DFT results

r²SCAN gives the V_N-Sc_Al complex in Al1 N1 (remark: at or just beyond a band edge in HSE06) a transition level above valence band (-2/-3) of 5.20 eV.